formula  space group  case  functional  work function φ [eV]
Ir2Co(1 0 0) slab  #71  5.3 Å thick  GGA-PBE  4.9
marcasite-type NiSb2(0 1 0) slab  -  9.4 Å thick  r2SCAN+rVV10  4.7